Calculations on ordered Rb1.5K0.5S (P-4m2) with DFT (r2SCAN) yield a volume of 37.8 Å³ per atom.
With HSE12, we obtain for CdPt5As (P4/mmm) a volume of 16.2 Å³ per atom.